Computed values

Within r2SCAN, BaYIn2 (P4/mmm, tetragonal) is found to have a volume per atom of 32 Å^3/atom. Within HSE06, a Te-on-Br substitution in Pb2As3O6Br (P2_1/m, monoclinic) (site fraction 1/4) is found to have a calculated largest Eg near the Fermi energy of 2.409 eV, a calculated energy separation between the highest filled and lowest empty states of 1.142 eV, a total spin magnetic moment of the cell of 1 Bohr magnetons and a maximum site-projected spin moment of 0.703 Bohr magnetons. Within HSE06, a (001)-oriented surface of HfAuIn (Cmcm, orthorhombic) (8.4 Å thick layer) (remark: doubtful) is found to have a workfunction of 3.9 eV. A (11-20)-oriented surface of calcium hafnium oxide (R-3, rhombohedral) (8.3 Å thick layer) was studied in HISS, where its E_vac − E_VBM equals 7.7 eV. Within r2SCAN, Mg2HfTiP3N (C2/m, monoclinic) is found to have a formation energy of -0.9 eV per atom. Within Stillinger-Weber (force field), the (010) surface of Cd2HgSeTe2 (Cm) (9.0 Å film) is found to have a surface energy σ of 0.6 J/m². A neutral Ne interstitial in Ca2IrPt3Al4 (P-4m2) (30-atom cell) was studied in r2SCAN, where its greatest distance moved by any host atom equals 0.251 angstrom. Ta3W3Mo2 (Immm, orthorhombic) was studied in PBEsol, where its Debye temperature from elastic constants equals 349.0 K. A neutral Ga monovacancy in RuGa2Al6 (P31m, trigonal) (27-atom supercell, referenced to the pure elements) was studied in r2SCAN, where its E_form equals 1.3 eV. Within PBEsol+DMFT, an ultrathin sheet of NbMo2Se6 is found to have a maximum long-time d-shell magnetic moment in the paramagnetic phase of 0.306 Bohr magnetons and an instantaneous d-shell moment (maximum over sites) of 1.781 Bohr magnetons. CsY2Br7 (Cmmm, orthorhombic) was studied in PET-OMat-S (machine-learned potential), where its volume per atom equals 37 Å^3/atom. The (0001) surface of Ca2Pd6Sn (P-3m1) (17.9 Å film) was studied in PBEsol, where its workfunction equals 4.7 eV. Within r2SCAN, neutral Al on the Au site (5-fold site) in La2IrAu3Al4 (P-4m2, tetragonal) (30 atoms/cell) is found to have an electronic DOS in a window of about ±0.4 eV centered on the Fermi energy of 0.515 states/eV per atom. Within PBEsol, a Fe-on-Ir substitution in La2IrGe3 (Fmmm, orthorhombic) (site fraction 1/4) is found to have an electronic DOS in a window of about ±0.4 eV centered on the Fermi energy of 0.566 states/eV per atom, a near-EF spin polarization of -13.90 %, a total spin magnetic moment of the cell of 1.261 Bohr magnetons and a maximum site-projected spin moment of 1.698 Bohr magnetons. A (110)-oriented surface of HfZr2C3 (I4/mmm, tetragonal) (9.3 Å thick layer) was studied in r²SCAN+D3(BJ)+SOC, where its workfunction equals 3.9 eV. A (110)-oriented surface of Y3ScAg2 (P4/mmm, tetragonal) (10.1 Å thick layer) was studied in HSE06 (remark: doubtful: it includes the strain energy of another functional's geometry), where its surface energy σ equals 1.0 J/m².